crystal	case	method	remark	thermodynamic transition level (+4/+3) with respect to the valence band maximum of orthorhombic Hf<sub>0.5</sub>Zr<sub>0.5</sub>O<sub>2</sub> [eV]	thermodynamic transition level (+3/+2) with respect to the valence band maximum of orthorhombic Hf<sub>0.5</sub>Zr<sub>0.5</sub>O<sub>2</sub> [eV]
near-interface O vacancy complexed with 2 H atoms at o-Hf<sub>0.5</sub>Zr<sub>0.5</sub>O<sub>2</sub>(100)/a-SiO<sub>2</sub>	d = 5.9 Å from interface 1, in the o-Hf<sub>0.5</sub>Zr<sub>0.5</sub>O<sub>2</sub> region	HSE06 hybrid DFT	one site in one model; a metastable level; the passivant doesn't stay bonded at the defect; this method missed its lab check	3.57	1.40